## ScNbAs (P4/nmm, no. 129)
r2SCAN results
energy of formation: -1.0 eV/atom

## Fr2AsOCl5 (I4mm)
r2SCAN results
energy of formation: -1.4 eV/atom

## Al3GaPAsSb2 (Amm2, no. 38)
r2SCAN+D3(BJ) results
energy of formation: -0.4 eV/atom

## Ta6GaSb (Pm-3, no. 200)
r2SCAN results
energy of formation: -0.1 eV/atom

## HfPt3S8 (P-3m1, no. 164)
r2SCAN+D3(BJ) results
energy of formation: -0.9 eV/atom

## Ru7Rh (Fm-3m, no. 225)
HSE06 results
remark: doubtful: it includes the strain energy of another functional's geometry
energy of formation: 0.1 eV/atom

## MnIr2Ga (P4/mmm, no. 123)
PBEsol results
energy of formation: -0.3 eV/atom

## BaPt2Cu2 (I4/mmm, no. 139)
SevenNet-0 (machine-learned potential) results
energy of formation: -0.3 eV/atom